[DFT (PBEsol)] Al3Sc [Pm-3m], randomly placed Ta atoms on Sc sites, 12.0 per 100 lattice sites, or 48% of the Sc sites: root-mean-square displacement of atoms from their ideal lattice positions = 0.04 Å, greatest principal strain in any simulation cell with respect to the perfect crystal of equal volume, uncertain by ≤2 points = 0.2 %
[DFT (r2SCAN)] amorphous In-Ga oxide (In:Ga = 3:1), In atom (bonded to 7 O at 2.08 to 2.64 Å), defect-free, quenched sample 8 (remark: such values missed their lab check, which had only other elements; a learned potential made the glass): nuclear quadrupole interaction constant C_Q(¹¹⁵In) = -136 MHz, electric-field-gradient (EFG) asymmetry η = 0.31
[r²SCAN+rVV10] polar o-phase (Pca21) Hf0.5Zr0.5O2 (011) film with 8 layers of metal ions and vacuum on both sides, polarization along c, alternating Hf and Zr planes, 1 O replaced by NH per 37 Å² cell on each surface (remark: not checked against measurements; it may have no barrier to the lower form; only metastable): average nearest-neighbour bond length in cation plane 7 starting from the polarisation's positive face = 2.147 Å, average nearest-neighbour bond length in cation plane 8 starting from the polarisation's positive face = 2.092 Å
[HSE06 on r²SCAN geometries] amorphous Ga-Zn-O with Ga:Zn = 1:5, Zn atom (bonded to 4 O; 3.43 Å from the defect) at an O vacancy holding one H (charge -1; as H on metal; the missing O was bonded to 1 Ga and 3 Zn; nearest metals Zn at 1.6 Å, Zn at 2.2 Å, Zn at 2.2 Å, Ga at 2.3 Å and Zn at 3.3 Å) (remark: such values missed their lab check; a learned potential made the glass; it may ionize in a larger cell; metals trap two of the electrons, and in HSE06 such forms are almost never as stable as charge +1): ⁶⁷Zn quadrupolar coupling constant C_Q = 10.3 MHz
[r²SCAN on r²SCAN+rVV10 geometries] polar o-phase (Pca21) ZrO2 (001) film with 6 layers of metal ions and vacuum on both sides, c as the polar axis, (1×2) cell, adsorbates: 2 OH⁻ (positive face) and 2 H⁺ (negative face), defects per 53 Å² cell: 2 Dy_Zr and 1 V_O, dopant site: outermost cation layer at the negative polar face (remark: not checked against measurements; sensitive to the arrangement of H): doping-induced change in the vacuum level difference (positive polar surface minus negative polar surface) = -0.17 eV
[HISS] C_O defect near the interface between amorphous HfO2 and the amorphous InGa3Zn2O8 beneath it, z = 6.8 Å into amorphous InGa3Zn2O8, with z = 0 at interface 2 (remark: one site in one model; one charge is only metastable; the glass itself may hold the carrier; the defect moves or rebonds away from this site; includes a wider rearrangement of the stack; an unsure charge correction; its depth differs with its charge; the same calculation in HSE06 missed its lab check): trap energy ET − EV for the +6/+4 transition, with respect to the a-InGa3Zn2O8 valence band = 4.02 eV
[DFT (r2SCAN)] amorphous In-Zn-O with In:Zn = 5:1, In atom (bonded to 6 O; 3.85 Å from the defect) at an O vacancy holding two H (charge 0; as two H on metals; the missing O was bonded to 3 In; nearest metals In at 2.0 Å, In at 2.3 Å, In at 2.5 Å, Zn at 2.9 Å and In at 3.4 Å) (remark: not checked against measurements; a learned potential made the glass; with the core hole its sign may differ): initial-state In 1s core-level binding energy shift relative to the In average in the defect-free film = -0.20 eV, In 1s binding energy shift without final-state effects, relative to the same atom in the absence of the defect = 0.18 eV
[r²SCAN on HSE06 geometries] monoclinic zirconia, oxygen–silicon complex (O_i–Si_Zr), charge +1, spin 1/2, about C1 symmetry, nucleus: Zr with 8 O at 2.04 to 2.71 Å, 2.71 Å from the atom with the most spin (remark: the isotropic part lacks core polarization; in a test radical the isotropic part was over 25% off the all-electron value): ⁹¹Zr dipolar hyperfine term T (A∥ = a_iso + 2T) = 0.31 MHz
[HISS] monoclinic hafnium oxide [No. 14], hydrogen–sulfur complex (H_i–S_O), O site with Hf coordination number 3 and average bond distance 2.08 Å, supercell moment 1 μB for charge 0, 0 μB for charge -1 (remark: one charge is never the lowest (negative U); such values missed their lab check): vertical emission energy for radiative capture of an electron by the defect in charge state 0 = 1.13 eV, vertical photoionization energy for electron emission from charge state -1 = 4.90 eV
[rev-vdW-DF2//r²SCAN+rVV10] AlN (0001) face bearing NH3 on one in four first-layer Al atoms and NH2 on all the others, once it has adsorbed 2.0 HF/nm², lateral cell area of 1.00 nm² (remark: the polar slab has an unscreened field): vacuum level offset between the modified and unmodified surfaces (modified minus unmodified), referenced to the bulk-like region of the slab = -0.01 eV
[dielectric-dependent r²SCAN hybrid on r²SCAN geometries] silicon [No. 227], Ir substituting for Si at the interstitial-type Frank partial, Burgers vector 1/3⟨111⟩, line along ⟨110⟩, fault plane (111), core structure: 5/7 ring, with every atom fourfold, one defect per 15.4 Å of line (remark: the same calculation in r2SCAN missed its lab check): defect–dislocation binding energy at midgap EF, q = -1 at the core and q = +1 in the bulk, positive for attraction = 1.14 eV
[ωB97M-V//ωB97X-D3(BJ)] protonolysis reaction WH2Cl3(g) + H2(g) → WH3Cl2(g) + HCl(g): κ_Eck at 100 °C for the highest-lying TS = 1.1, κ_Eck at 200 °C for the highest-lying TS = 1.1, κ_Eck at 300 °C for the highest-lying TS = 1, κ_Eck at 400 °C for the highest-lying TS = 1